First-principles data

Within PET-OMAD-S+D3(BJ) (machine-learned potential), AlS in C2/m, #12 is found to have an atomic volume of 20.3 Å3/atom. Mg2ZnCdTe4 in I-4, #82 was studied in r²SCAN+D3(BJ) (remark: doubtful: it includes the strain energy of another functional's geometry), where its ΔE_mix vs. I-42d MgZnTe2 and I-42d MgCdTe2 equals 2.024 meV per atom. Within DFT (PBEsol), the (10-10) surface of CsMnBr3 in P63/mmc (19.6 Å film) (remark: not the ground state) is found to have a theoretical energy band gap of 0.89 eV. Within r2SCAN meta-GGA, Bi substituting for Sb in Hf5CuSb3 in P63/mcm (1 in 12) is found to have a D(E) averaged from about 0.4 eV below to about 0.4 eV above E_F of 0.505 states/eV per atom. Within DFT (PBEsol), VMo(110) in Pm-3m, #221 (6.4 Å thick) is found to have a surface energy γ of 3.09 J/m^2. Within r²SCAN+rVV10, Mg5Pd6Sn in P2/m is found to have a formation energy per atom of -0.69 eV/atom. Within rVV10, a neutral H vacancy (site 1 of 2) in LiH3O2 in C2/m (48-atom cell, from the pure elements) is found to have a defect formation enthalpy ΔH_f of 2.89 eV. Experiment gives bulk CdI2 (phase not stated) a band gap of 3.48 eV. Within HSE03, a two-dimensional crystal of CdI2 in P-3m1, #164 (layer number N = 1) is found to have a theoretical energy band gap of 3.26 eV. The point defect Sb_Sn (site 3 of 3) in AuCuSn2 in P-1, #2 (on 1 of 12 sublattice sites) was studied in r²SCAN+SOC, where its D(E) averaged from about 0.4 eV below to about 0.4 eV above E_F equals 0.357 states/eV per atom. Ag4Cu(110) in Pmmm, #47 (9.1 Å thick) was studied in HSE06 hybrid DFT (remark: doubtful), where its D(E) averaged from about 0.2 eV below to about 0.2 eV above E_F equals 0.283 states/eV per atom. The (100) surface of TiIn3 in I4/mmm (4.2 Å film) was studied in r2SCAN meta-GGA, where its mean NN distance equals 2.912 angstrom, its film thickness measured between the outermost atomic centers equals 2.674 angstrom and its shortest interatomic distance equals 2.833 angstrom. HfTaSb2 in P2_1, #4 was studied in HSE06 hybrid DFT, where its theoretical energy band gap equals 0.00 eV.